First-principles data

With DFT-LDA, we obtain for Bi2Te3-type In2Te3 in R-3m a D(E) averaged from about 0.2 eV below to about 0.2 eV above EF of 0.335 states/eV per atom.
With r2SCAN+rVV10, we obtain for hexagonal Ti4NiGaC2 in P-6m2, No. 187 a D(E) averaged from about 0.2 eV below to about 0.2 eV above EF of 0.440 states/eV per atom.
With rSCAN, we obtain for hexagonal V4SiC2S in P-6m2, No. 187 (at the lattice parameters of Ti4SiC2S) a D(E) averaged from about 0.2 eV below to about 0.2 eV above EF of 0.776 states/eV per atom.
Calculations on rutile-type RuO2 ((110) biaxial strain, ε = +1%) with DFT (PBEsol) yield a D(E) averaged from about 0.2 eV below to about 0.2 eV above EF of 0.587 states/eV per atom, a direction-averaged Drude plasma frequency of 3.553 eV, a (ρλ)_avg over directions of 12.06 10⁻¹⁶ Ω m², an energy relative to the unstrained structure of 4.357 meV/atom and a direction-averaged in-plane stress σip (positive for tension) of 6.673 GPa. In experiments on unstrained RuO2 (P42/mnm), the plasma energy is 5.22 eV (Drude term of Drude-Lorentz fit, bulk).